Compound  Symmetry  Case  Method  Remark  Density of states within about 0.2 eV of the Fermi level [states/eV per atom]
MoSiC2  P63mc  (11-20) surface, 6.2 Å film  DFT (LDA)  -  0.440
GeNi  -  film, in (001) orientation,, approximately 9 Å thick, with Si on the outermost Ge sites  DFT-PBEsol  doubtful  0.505
GePbSnTe₄  #160  -  DFT (LDA)  -  0.569
(112̄0)-oriented Al₄CuRu surface  #166  8.2 Å thick film  DFT-PBE  -  0.482